crystal, case, method, remark, "Mg 2p ΔBE (initial state, defective minus perfect crystal, 4-atom average at 3.8 Å from the defect center) [eV]", Mg 2p binding energy shift relative to defect-free bulk in the initial-state approximation (single atom 4.3 Å from the defect centre) [eV]
periclase (magnesium oxide), "vacancy–Ti defect pair (V_Mg–Ti_Mg), q = 0", r2SCAN, "such values missed their lab check, which had only other elements", -0.25, -0.26